First-principles data

crystal  space group  theory  remark  energy relative to the P-3m1 structure [meV/atom]
SnSi2  Fm-3m  PBEsol+SOC  doubtful: it includes the strain energy of another functional's geometry  515.2